Crystal  Symmetry  System  Theory  Result
(111)-oriented L12 Rh₃Ti surface  -  11.0 Å film  HSEsol  density of states within about 0.2 eV of the Fermi energy 0.628 states/eV per atom
CuS₂ (copper disulfide)  R3̄m, no. 166  -  DFT (PBEsol)  density of states within about 0.2 eV of the Fermi energy 0.407 states/eV per atom; average band velocity magnitude at E_F 6.377 10⁵ m/s